DFT results

crystal & symmetry & system & theory & remark & result \\
\hline
Pt₂CaAs & I-42d, No. 122 & on the lattice of BaPt2As & HSEsol+SOC & - & density of states within about 0.2 eV of the Fermi level 0.271 states/eV per atom \\
TiHf₂SiO₈ & Cmm2, No. 35 & - & r²SCAN & - & lattice constant a 6.481 Å; lattice constant b 6.531 Å; lattice constant c 6.058 Å; density 7.264 g/cm³; mean distance to the nearest neighbour 1.891 Å \\
PbSr₃H₂ & Cmcm, No. 63 & on the lattice of Ca3PbH2 & r²SCAN & - & mean distance to the nearest neighbour 2.448 Å; mean distance from the Sr site to its first shell of neighbours 2.283 Å \\
Pt₆HfY & P4/mmm, No. 123 & - & WC & - & density of states within about 0.2 eV of the Fermi level 0.467 states/eV per atom \\
ZnPd₄Co & P4/mmm, No. 123 & at 3 GPa & DFT-LDA & - & density of states within about 0.2 eV of the Fermi level 0.744 states/eV per atom; spin polarisation near the Fermi level -50.84 %; largest spin moment on one atom 1.982 μB; magnetocrystalline anisotropy (positive for an easy axis) -0.061 meV/atom; magnetocrystalline anisotropy per volume (positive for an easy axis) -0.752 MJ/m³; orbital moment of the most magnetic element 0.075 μB \\
ZnLaPS & R-3m, No. 166 & - & B3PW91 & - & theoretical band gap 1.27 eV \\
FeV₃N & Cmcm, No. 63 & - & DFT-LDA & doubtful: it includes the strain energy of another functional's geometry & energy of formation -0.77 eV/atom \\
C₂₀H₁₀N₂ & P-1, No. 2 & at 6 GPa & rVV10 & doubtful: the cell isn't fully relaxed & hole mass (harmonic mean over directions) 2.264 m_e \\